First-principles data

DFT (LDA) predicts that Ti3Te in Pm-3m has a density of states within about 0.2 eV of the Fermi level of 1.336 states/eV per atom.
AM05 gives TiV2Si2C5 in P3m1 (on the lattice of TiNb2Si2C5) a density of states within about 0.2 eV of the Fermi level of 0.538 states/eV per atom.
BLYP gives GaCdSc in P-6m2 a density of states within about 0.2 eV of the Fermi level of 0.726 states/eV per atom and a mean Fermi velocity of 4.279 10⁵ m/s.
DFT (LDA) predicts that LuTaN2 in P63/mmc has a density of states within about 0.2 eV of the Fermi level of 0.025 states/eV per atom.
DFT-r2SCAN predicts that Ga3Ti2N5 in Imm2 (on the lattice of Sc2Ga3N5) has a density of states within about 0.2 eV of the Fermi level of 0.311 states/eV per atom.
DFT-r2SCAN predicts that GeSb2Se2Te2 in R-3m (+2% biaxial strain in the (10-10) plane) has a density of states within about 0.2 eV of the Fermi level of 0.116 states/eV per atom, an energy relative to the unstrained cell of 5.827 meV/atom and a mean in-plane stress, positive in tension of 1.625 GPa.
DFT-HSE06 gives Ag2PdZr in I4/mmm a density of states within about 0.2 eV of the Fermi level of 0.457 states/eV per atom and a mean Fermi velocity of 4.455 10⁵ m/s.
AM05 gives V3P in Pm-3n (remark: doubtful: the average over energy may be far from the value at the Fermi level itself, and can even change the other way) a density of states within about 0.2 eV of the Fermi level of 0.672 states/eV per atom.
MS2 predicts that MoTiGe2Si2 in Amm2 has a density of states within about 0.2 eV of the Fermi level of 0.407 states/eV per atom.
DFT-r2SCAN predicts that AlTa in P63/mmc has a density of states within about 0.2 eV of the Fermi level of 0.427 states/eV per atom, a mean Fermi velocity of 6.305 10⁵ m/s, a Drude plasma energy (mean over directions) of 5.470 eV, a Drude plasma energy (in the basal plane) of 6.221 eV, a Drude plasma energy (along c) of 3.516 eV and a resistivity times mean free path, ρλ (mean over directions) of 11.57 10⁻¹⁶ Ω m².
OFR2 gives V2SbS in R3m a density of states within about 0.2 eV of the Fermi level of 1.161 states/eV per atom and a mean Fermi velocity of 2.369 10⁵ m/s.
DFT-HSE06 predicts that Rh5Nb in Cmmm (+1.2% biaxial strain in the (001) plane) has a density of states within about 0.2 eV of the Fermi level of 0.507 states/eV per atom, an energy relative to the unstrained cell of 5.673 meV/atom and a mean in-plane stress, positive in tension of 5.328 GPa.
DFT-HSE06 predicts that MnRh in Pm-3m (+0.8% biaxial strain in the (110) plane) has a density of states within about 0.2 eV of the Fermi level of 0.447 states/eV per atom, a spin polarisation near the Fermi level of 1.73 %, a largest spin moment on one atom of 4.317 μB, an energy relative to the unstrained cell of 1.636 meV/atom and a mean in-plane stress, positive in tension of 2.200 GPa. As measured, unstrained MnRh (tetragonal CuAu (L1_0) type, P4/mmm) has an ordered moment of 2.3 μB (for Mn, 77 K, neutron diffraction).
N12 predicts that NiHfSi in P4/nmm has a density of states within about 0.2 eV of the Fermi level of 0.475 states/eV per atom, a shear modulus (Hill average) of 102.2 GPa, a Young's modulus (Hill average) of 259.4 GPa, an elastic constant C11 of 295.3 GPa, an elastic constant C12 of 125.3 GPa and an elastic constant C13 of 130.0 GPa.
N12 gives L21 GaNi2Ta a density of states within about 0.2 eV of the Fermi level of 0.516 states/eV per atom and a mean Fermi velocity of 3.689 10⁵ m/s.
DFT (LDA) predicts that HgAl2 in Fm-3m (on the lattice of AuAl2) has a density of states within about 0.2 eV of the Fermi level of 0.235 states/eV per atom and a mean Fermi velocity of 8.899 10⁵ m/s.
r²SCAN+rVV10 predicts that Ga2CuS4 in I-4 has a density of states within about 0.2 eV of the Fermi level of 0.855 states/eV per atom.
vdW-DF-cx predicts that Li4ZnCuAl2 in Cmmm has a density of states within about 0.2 eV of the Fermi level of 0.300 states/eV per atom.
DFT-r2SCAN predicts that Mo2PtB2 in Immm (on the lattice of Mo2CoB2) has a density of states within about 0.2 eV of the Fermi level of 0.355 states/eV per atom, a Drude plasma energy (mean over directions) of 4.863 eV and a resistivity times mean free path, ρλ (mean over directions) of 10.87 10⁻¹⁶ Ω m².
AM05 predicts that InHf2N in R-3m has a density of states within about 0.2 eV of the Fermi level of 0.373 states/eV per atom, a mean Fermi velocity of 4.421 10⁵ m/s and an energy relative to the P63/mmc structure of 38.04 meV/atom.
DFT-PBEsol predicts that Ag2K in Imma (on the lattice of KIn2) has a density of states within about 0.2 eV of the Fermi level of 0.342 states/eV per atom.
DFT-HSE06 gives Pt2SiGe3 in P3m1 (on the lattice of Sn2SiGe3) (remark: doubtful: a control may not isolate what it is meant to, or may not be quite as described) a density of states within about 0.2 eV of the Fermi level of 0.307 states/eV per atom.
HSE12 gives NbHfSe3Te in P3m1 a density of states within about 0.2 eV of the Fermi level of 0.358 states/eV per atom.
DFT-PBEsol gives SnZnMg in P63/mmc (remark: doubtful) a density of states within about 0.2 eV of the Fermi level of 0.333 states/eV per atom.